Calculated properties

underdense amorphous InGaZnO4 of density 4.75 g/cm³, hydroxyl's H at interstitial H (charge -1; with two electrons trapped on metals) | LAK on r²SCAN geometries (remark: such values missed their lab check, which had only other elements; a learned potential made the glass; some sites may ionize in a larger cell; some sites include a lasting rearrangement of the glass; most sites are probably less stable than at charge +1) | size of the quadrupole coupling C_Q of ²H (mean over the 5 sites where its O is bonded to 1 In, 1 Ga and 1 Zn) 0.284 MHz | size of the quadrupole coupling C_Q of ²H (mean over the 6 sites where its O is bonded to 1 In and 1 Zn) 0.257 MHz | size of the quadrupole coupling C_Q of ²H (mean over the 3 sites where its O is bonded to 1 In and 2 Zn) 0.290 MHz